Computed values

C-on-B substitutional defect paired with a neighbouring H adatom in unsupported monolayer h-BN
functional: DFT-HSE06
remark: such sites, shapes and spins missed their lab check
nearest-neighbor distance of the H atom (to B) in the -1 charge state: 1.24 Å
Bader charge on H (q = -1): -0.66 e